Computed values

MoVS2Se2 (P3m1) was studied in LDA (VWN), where its total magnetic moment per atom equals 0.03 μ_B/atom.

Within PET-MAD-S 1.6+D3(BJ) (machine-learned potential), trigonal NaBiTeSe (P3m1, trigonal) (superlattice period 2 + 2) is found to have a formation energy of -0.55 eV per atom.

Within r²SCAN, orthorhombic CsRbCu$_2$S$_4$ (Amm2, orthorhombic) (superlattice period 1 + 1) (remark: doubtful) is found to have an orientationally averaged effective hole mass (harmonic average) of 1.418 m₀.

Within PBE0@PBE, orthorhombic calcium dichloride (Pnnm, orthorhombic) is found to have a theoretical E$_{gap}$ of 7.95 eV. In the lab, CaCl2 (Pnnm) shows a band gap of 10.5 eV (single crystal, XPS and quantum yield).

A sheet of InSe was studied in r²SCAN, where its theoretical E$_{gap}$ equals 2.04 eV.

Within PBE+D3, an ultrathin sheet of Sb$_2$SeTe$_2$ (180°-twisted bilayer, Se-on-Te stacking) (remark: doubtful) is found to have a conduction band minimum below the vacuum level of 3.78 eV.

Within PBE+D3(BJ), HfZrSeSTe2 (Pm) (2 + 2 superlattice) is found to have a calculated density of 6.810 g cm⁻³, a mean nearest-neighbour distance of 2.689 angstrom, an a-axis lattice constant of 6.527 angstrom, a lattice parameter b of 3.771 angstrom, a cell parameter along the c axis of 25.20 angstrom and a lattice angle β of the conventional cell of 90.03 degrees.

cubic VCr (Pm$\bar{3}$m, cubic) (superlattice period 1 + 1) was studied in SCAN, where its V/N equals 12.0 Å^3/atom.